DFT results

DFT (PBEsol) predicts that I substituting for Te (site 2 of 2) in Ge7S3Se2Te2 in P1 (1 in 4) has a substitution energy of 0.48 eV.
MS-B86bl gives a boron substitutional on carbon (site 2 of 2) in TiMoC in #160 (1 in 8) a substitution energy of 0.62 eV.
vdW-DF3-opt1 predicts that La substituting for Nb in WC-type NbN in P-6m2 (1 in 18) (remark: doubtful: it includes the strain energy of another functional's geometry) has a substitution energy of 3.69 eV.
DFT (PBEsol) predicts that a silver substitutional on copper (site 3 of 3) in ScHf2Cu9 in #12 (1 in 27) has a substitution energy of 0.58 eV.
hybrid DFT (HSE06) gives a lutetium substitutional on yttrium (next to 1 C, 2 P and 3 S) in Y8CP3S4 in #166 (1 in 16) a substitution energy of 0.24 eV.
hybrid DFT (HSE06) gives a lead substitutional on silver in AuAg2In in #139 (1 in 18) a substitution energy of 0.69 eV.
hybrid DFT (HSE06) gives a bismuth substitutional on zinc in ZnAl2GeN4 in #121 (1 in 5) a substitution energy of 6.64 eV.
PET-OMat-S (machine-learned potential) predicts that a bromine substitutional on tellurium in Cs2PdSeTe in #8 (1 in 7) has a substitution energy of -0.46 eV.